Simulation summary

With PBE+D4, we obtain for LaIn2N3 in P-3m1 (P3m1 order with 17% unlike pairs) (remark: doubtful: it includes the strain energy of another functional's geometry) an energy relative to the P-3m1 order with 33% unlike pairs of 31.14 meV/atom.